Simulation summary

When Hf₂GeN₄ [#74] is calculated with BLYP (remark: doubtful: it includes the strain energy of another functional's geometry), the formation energy referenced to the Fd3̄m phases of Ge₃N₄ and Hf₃N₄ is 147.0 meV atom⁻¹.